Simulation summary

K4ZnBiAs (R3m), -0.5% biaxial strain parallel to (10-10) by DFT (PBE) (remark: without LO-TO splitting) => highest Γ-point phonon frequency 288 cm-1